amorphous InGaZnO4 (cooled at 270 K/ps), O atom (bonded to 2 Ga; 3.09 Å from the defect) at an O vacancy (charge +2; the missing O was bonded to 2 In and 1 Zn; nearest metals Zn at 2.0 Å, In at 2.0 Å, In at 2.6 Å, Ga at 3.1 Å and Ga at 3.2 Å) by DFT-r2SCAN (remark: such values missed their lab check; a learned potential made the glass) → nuclear quadrupole coupling constant C_Q of ¹⁷O 4.88 MHz, quadrupolar asymmetry parameter ηQ 0.74
amorphous SiO2 surface carrying 2.1 × 10¹⁴ OSi(CH3)3/cm² and 2.1 × 10¹⁴ OH/cm², band of the rock of CH3 bonded to Si (mixed with the bend of OH bonded to Si; antisymmetric Si-C stretch of CH3 bonded to Si; the highest in wavenumber of 3 such; 11 modes per cell), 1.5 nm² surface cell by rev-vdW-DF2 (remark: such values missed their lab check in r2SCAN+rVV10; one small patch, and a learned potential made the glass) → mean harmonic wavenumber weighted by IR intensity 848 cm-1